Simulation summary

Compound; Case; Theory; Shortest bond from adsorbate Al to surface Cu [Å]; Shortest bond from adsorbate Al to surface Al [Å]; Shortest bond from adsorbate N to surface Al [Å]; Al-N bond length within the adsorbate [Å]; Longest C-N bond length within the adsorbate [Å]; C-C bond length within the adsorbate [Å]
Al(Me-amd) adsorbed on Al/Cu-terminated θ-CuAl2(101); Me-amd: N,N'-dimethylacetamidinate; rev-vdW-DF2; 2.52; 2.73; 1.96; 1.92; 1.47; 1.50